Simulation summary

Pb₅S₂Se₂Sn₃Te₄ (#1) by PBEsol -> formation energy referenced to the C2/m phases of Pb₄SSeTe₂ and Sn₄SSeTe₂ 4.509 meV per atom